Computed values

## La2MgNi3Sb4 (P-4m2, no. 115)
DFT-r2SCAN results
imaginary part of the interband dielectric function at 0.5 eV: 43
imaginary part of the interband dielectric function at 0.75 eV: 26
imaginary part of the interband dielectric function at 1 eV: 23
imaginary part of the interband dielectric function at 1.25 eV: 21
imaginary part of the interband dielectric function at 1.5 eV: 20
imaginary part of the interband dielectric function at 2 eV: 19

## Ca3MgAl8 (R3m, no. 160)
DFT-r2SCAN results
imaginary part of the interband dielectric function at 3 eV: 13
imaginary part of the interband dielectric function at 5 eV: 4.2

## AgZnAl (P3m1, no. 156)
DFT-r2SCAN results
imaginary part of the interband dielectric function at 0.5 eV: 70
imaginary part of the interband dielectric function at 0.75 eV: 97
imaginary part of the interband dielectric function at 1 eV: 63
imaginary part of the interband dielectric function at 1.25 eV: 37
imaginary part of the interband dielectric function at 1.5 eV: 30
imaginary part of the interband dielectric function at 2 eV: 20

## YCu8In3 (R3m, no. 160)
DFT-r2SCAN results
imaginary part of the interband dielectric function at 3 eV: 15
imaginary part of the interband dielectric function at 5 eV: 6.6